Computed values

## quartz (silicon(IV) oxide) in P3₂21, C_O–As_Si center, lowest-energy configuration for each charge state
DFT-HSE06 results
remark: the supercell may bias an open shell's anisotropy; not checked against measurements
strain derivative of the formation energy in charge state 0 under tensile biaxial strain in the (001) plane: -140 meV/%
strain sensitivity of the defect formation energy under [100] uniaxial tensile stress, signed minimum over orientations (q = 0): -101 meV/%
strain derivative of the defect formation energy for uniaxial stress along [100] (tensile strain positive), charge state 0, maximum over defect orientations: -1 meV/%

## N on O's site near the interface of amorphous Al2O3 on amorphous InGa3Zn2O8, 1.1 Å into the amorphous InGa3Zn2O8 from interface 1, at a site bonded to 2 Ga + 1 In, Fermi level at the VBM of amorphous InGa3Zn2O8, against N2 molecules and O2 molecules
HISS results
remark: one site in one model; includes a wider rearrangement of the stack; not converged with the cell's size; not checked against measurements
E_f (q = +3): -4.14 eV
E_f (q = +2): -1.57 eV
E_f (q = +1): 1.53 eV

## the reaction H2* → 2 H* on Ir(211) precovered with 1.8 CH2CHCH2 per nm², 1.09 nm² cell
RPBE//rev-vdW-DF2 results
remark: the saddle is mainly another motion than the bond's breaking; the clean surface's value is doubtful
transition-state destabilization relative to the clean surface, both energies referenced to the gas (positive = less stable): 0.12 eV

## the first transition state in the aqueous oxidation of the Si-H bond of Si(SiH3)3-H (a cluster model of silicon) by H2O2, 1 further explicit water, etchant at 1 mol/L, multistep oxidation; at this point: Si-O forms
ωB97M-V/SMD//B3LYP-D4 results
Wiberg bond index of the Si–H bond to the leaving group: 0.83
IAO charge on the central Si atom: 0.11 e
intrinsic atomic orbital (IAO) charge of the departing hydrogen: -0.21 e
Wiberg bond index of the forming Si–O bond: 0.15